reaction iPr-dad* → CH3CH(CH2)NCHCHNCH(CH3)CH3* + H* on Ni-terminated δ-Ni2Si(100) (axes b < a < c), iPr-dad: 1,4-diisopropyl-1,4-diazabutadiene | rev-vdW-DF2 (remark: not checked against measurements) | reaction energy at infinite separation of the adsorbed species: 0.76 eV